First-principles data

LAK on r²SCAN geometries run on amorphous indium gallium zinc oxide with an atomic ratio of In:Ga:Zn = 1:2:1, In atom (bonded to 5 O; 2.62 Å from the defect) at an O vacancy holding two H (charge +2; as one H on metal and a hydroxyl; the missing O was bonded to 1 Ga and 3 Zn; nearest metals Zn at 1.8 Å, Zn at 1.9 Å, Zn at 2.1 Å, Ga at 2.4 Å and In at 3.4 Å) (remark: such values missed their lab check, which had only other elements; a learned potential made the glass) finished: indium-115 quadrupolar coupling C_Q = 178 MHz
r2SCAN run on amorphous InGaZnO4 cooled from the melt at 3 K/ps, In atom (bonded to 6 O; 3.98 Å from the defect) at interstitial H (charge +1; as a hydroxyl; nearest metals Zn at 2.3 Å, In at 2.7 Å, In at 2.7 Å, In at 2.8 Å and Zn at 3.0 Å) (remark: such values missed their lab check, which had only other elements; a learned potential made the glass) finished: indium-115 quadrupolar coupling C_Q = 182 MHz, ηQ = 0.50